{"compound": "HgSeTe3Zn3", "space_group": "P3m1", "system": "under an applied pressure of 3 GPa", "method": "DFT-r2SCAN", "hole mass (harmonic mean over directions) [m_e]": 0.230}